DFT results

| Compound | Case | Method | Remark | Result |
|---|---|---|---|---|
| pristine (100) surface of TiN | tricarbonyl(trimethylenemethane)ruthenium adsorbed on a full inhibitor layer of benzaldehyde (bound by benzaldehyde → benzaldehyde*; 2.2 per nm²), 1.78 nm² supercell, gas pressure 10 Pa | transition-state theory on r2SCAN+rVV10 | not checked against measurements; with estimated vibrations | log10 of the fractional coverage of physisorbed or chemisorbed intact molecules in equilibrium with the gas at 250 °C, not counting reactions -10.4 |
| amorphous HfO2 surface with 6.7 OH per nm², after Ru(cymene)(chd) adsorption via H transfer from O-H* to chd, giving O-Ru(cymene)(chd·H)* | reaction Ru(cymene)(chd·H)* + H2 → RuH(cymene)(chd·H)* + H* (with that H on an atom that held the fragment), simulation cell cross-section 1.19 nm² | ωB97M-V//r2SCAN+rVV10 | not checked against measurements; a lower path may exist; one patch of a glass that a learned potential made | energy barrier with respect to the adsorbed state 1.98 eV; transition-state energy relative to the separated reactants 1.82 eV |
| hydroxylated hexagonal La2O3(0001) (10.0 OH/nm²) | reaction O-H* + MoCl5 → O-MoCl4* + HCl at a full inhibitor layer of aniline (bound by aniline + OH* → C6H6N* + H2O; 3.3 per nm²), 1.20 nm² supercell, gas pressure 10 Pa | transition-state theory on HSE06-D3(BJ)//r2SCAN+rVV10 | not checked against measurements; a surface atom is drawn up, over an unknown barrier; from a constrained structure, not a true saddle; other bonds change too; the adsorbed precursor is ionized, so this holds only at about one per cell; the reference layer relaxed to a lower form; the slab has a lower form; the surface has many forms, and lower ones may exist; the true top may be higher; with estimated vibrations | log10 of the net rate per site in s⁻¹ at 250 °C, ignoring competing reactions 1.5; log10 of the net rate per site in s⁻¹ at 400 °C, ignoring competing reactions 0.8; log10 of the net rate per site in s⁻¹ at 550 °C, ignoring competing reactions 0.4 |
| bare Cu(111) | tricarbonyl(1,3-cyclohexadiene)ruthenium adsorbed on a full inhibitor layer of aniline (bound by aniline → C6H6N* + ½ H2; 5.4 per nm²), 1.48 nm² cell, gas at 10 Pa | transition-state theory on r2SCAN+rVV10 | not checked against measurements; with estimated vibrations | log10 of the fractional coverage of physisorbed or chemisorbed intact molecules in equilibrium with the gas at 250 °C, not counting reactions -10.6 |
| bare molybdenum(110) | reaction Ru(acac)2(CO)2 → Ru(acac)(CO)2* + acac* (Ru(acac)2(CO)2 = bis(acetylacetonato)dicarbonylruthenium), 1.54 nm² supercell, gas pressure 10 Pa | transition-state theory on r2SCAN+rVV10 | this method missed its lab check on sticking probabilities; a higher saddle may lie on the way; a lower path may exist; a structure isn't fully relaxed; an unconfirmed saddle; the adsorbed molecule has a nearly broken bond; the saddle may be that of another motion; with estimated vibrations | log10 of the net rate per site in s⁻¹ at 150 °C, ignoring competing reactions 4.1; log10 of the net rate per site in s⁻¹ at 250 °C, ignoring competing reactions 4.1; log10 of the net rate per site in s⁻¹ at 350 °C, ignoring competing reactions 4.0; log10 of the net rate per site in s⁻¹ at 450 °C, ignoring competing reactions 3.9 |
| bare ruthenium(0001) | reaction [C5H14NSi]* + Ru(dmpd)2 → dmpd* + [C5H14NSi]Ru(dmpd)* (Ru(dmpd)2 = bis(2,4-dimethylpentadienyl)ruthenium) at a full inhibitor layer of (dimethylamino)trimethylsilane (bound by SiMe3(NMe2) → SiC5H14N* + ½ H2; 1.9 per nm²), 1.57 nm² supercell, gas pressure 10 Pa | transition-state theory on rev-vdW-DF2//r2SCAN+rVV10 | not checked against measurements; from a constrained structure, not a true saddle; with estimated vibrations | log10[k(250 °C)/s⁻¹] for the adsorbed precursor state reacting -23.4 |
| clean (001) surface of C54-type TiSi2 | reaction Ru(PhEt)(Et-chd) → Ru(PhEt)* + Et-chd* (with further changes of bonds; Ru(PhEt)(Et-chd) = (1-ethyl-1,4-cyclohexadiene)(ethylbenzene)ruthenium), simulation cell cross-section 1.57 nm² | optB88-vdW//r2SCAN+rVV10 | not checked against measurements; other bonds change too; the slab has a lower form | adsorbed-product state energy with respect to the isolated reactants -3.41 eV |
| amorphous Si3N4 with 4.3 NH2 and 4.3 NH per nm² | reaction N-H* + HfCl4 → N-HfCl3* + HCl at a full inhibitor layer of phenol (bound by phenol → C6H5O* + H*; 1.7 per nm²), less one molecule per cell,, 1.16 nm² cell, gas at 10 Pa | transition-state theory on HSE06-D3(BJ)//r2SCAN+rVV10 | not checked against measurements; its edge-sharing tetrahedra may be unusually reactive; one patch of a glass that a learned potential made; the slab has a lower form; with estimated vibrations | Arrhenius activation energy of the surface reaction starting from the adsorbed state at 250 °C 0.32 eV; log10[k(250 °C)/s⁻¹] for the adsorbed precursor state reacting 10.1; log10 of the reaction probability per impingement at T = 250 °C 0.0 |
| (110) face of tungsten with a half monolayer of atomic oxygen adsorbed in threefold hollow positions (2×1 periodicity) | bis(ethylcyclopentadienyl)ruthenium adsorbed, 1.13 nm² supercell, gas pressure 10 Pa | transition-state theory on r2SCAN+rVV10 | not checked against measurements | log10 of the fractional coverage of physisorbed or chemisorbed intact molecules in equilibrium with the gas at 250 °C, not counting reactions -3.8 |
| amorphous SiO2 surface with an OH density of 4.1 nm⁻² | (cyclopentadienyl)tris(dimethylamido)zirconium adsorbed on a full inhibitor layer of (dimethylamino)trimethylsilane (bound by SiMe3(NMe2) + H* → SiC3H9* + C2H7N; 2.8 per nm²), less one molecule per cell,, 1.45 nm² supercell, gas pressure 10 Pa | transition-state theory on optB88-vdW//r2SCAN+rVV10 | not checked against measurements; one patch of a glass that a learned potential made; the slab has a lower form; with estimated vibrations | log10 of the fractional coverage of physisorbed or chemisorbed intact molecules in equilibrium with the gas at 250 °C, not counting reactions -6.0 |
| amorphous MoO3 with 4.1 OH per nm² (a model of molybdenum's native oxide), carrying the product of O-H* + Ru(tmm)(CO)3 → O-Ru(CO)3(tmm·H)* | reaction Ru(CO)3(tmm·H)* + H2 → Ru(CO)2(tmm·H)(H2)* + CO, 1.46 nm² supercell, gas pressure 10 Pa | transition-state theory on optB88-vdW//r2SCAN+rVV10 | not checked against measurements; one patch of a glass that a learned potential made; the ligand could probably leave far faster unaided; with estimated vibrations | Arrhenius activation energy of the surface reaction starting from the adsorbed state at 250 °C 1.47 eV; log10[k(250 °C)/s⁻¹] for the adsorbed precursor state reacting -0.7; log10 of the rate constant of the reverse reaction in s⁻¹ at 250 °C 9.3; log10 of the reaction probability per impingement at T = 250 °C -12.1 |
| amorphous Al2O3 surface with an OH density of 7.2 nm⁻² | MoCl5 adsorbed on a full inhibitor layer of octylphosphonic acid (bound by OctPO3H2 → OctPO3H2*; 4.5 per nm²), less one molecule per cell,, 1.11 nm² supercell, gas pressure 10 Pa | transition-state theory on rev-vdW-DF2//r2SCAN+rVV10 | not checked against measurements; one patch of a glass that a learned potential made; the reference layer relaxed to a lower form; the slab has a lower form; with estimated vibrations | log10 of the fractional coverage of physisorbed or chemisorbed intact molecules in equilibrium with the gas at 400 °C, not counting reactions -6.7 |
| model native oxide of Cu: Cu2O(100), bridging OH coverage 5.6 per nm² | reaction O-H* + MoO2(acac)2 → O-MoO2(acac)* + Hacac (MoO2(acac)2 = bis(acetylacetonato)dioxomolybdenum), simulation cell cross-section 1.43 nm² | r2SCAN+rVV10 | crowded by its periodic images; the saddle covers only part of the step | d_TS(H–O) of the bond formed in the reaction 1.83 angstrom; d_TS(Mo–O) of the bond formed in the reaction 2.20 angstrom; O–H separation at the saddle point for the bond that breaks 0.98 angstrom; shorter of the two scissile molybdenum–oxygen bond distances at the transition state 2.08 angstrom; molybdenum–oxygen distance in the transition state for the longer of the two such bonds broken in the reaction 2.83 angstrom; lower bound on the imaginary frequency along the reaction coordinate at the transition state 74 cm⁻¹ |
| silicon (100)-(2×1) surface in which every dimer carries one NH2 group and one hydrogen atom (NH2 always on the same side of the row) | tricarbonyl(2,3-dimethylbutadiene)ruthenium adsorbed, simulation cell cross-section 1.18 nm² | transition-state theory on optB88-vdW//r2SCAN+rVV10 | not checked against measurements | Arrhenius E_des for intact molecular desorption at 250 °C 0.67 eV; lg(k_des/s⁻¹), molecular desorption, T = 150 °C 9.9; lg(k_des/s⁻¹), molecular desorption, T = 250 °C 11.4; lg(k_des/s⁻¹), molecular desorption, T = 350 °C 12.4; lg(k_des/s⁻¹), molecular desorption, T = 450 °C 13.1 |